Calculations on tetragonal ScTi$_{2}$InC (P4/mmm) with r2SCAN yield a cell parameter a of 4.263 Å and a c lattice constant of 4.470 Å.

With PBEsol, we obtain for a (100) slab of tetragonal Li$_{2}$ZnSiS$_{4}$ (I$\bar{4}$) (11.1 Å slab) a surface energy γ of 0.58 J m-2.

Calculations on trigonal YGaN$_{2}$ (P3m1) with rSCAN (remark: doubtful: it includes the strain energy of another functional's geometry) yield an E$_{form}$ of -1.04 eV per atom.

With AM05, we obtain for an indium-on-germanium substitution in tetragonal YGeS (I4/mmm) (sublattice concentration 1/10) (remark: doubtful: it includes the strain energy of another functional's geometry) a substitution energy E$_{sub}$ of 0.37 eV.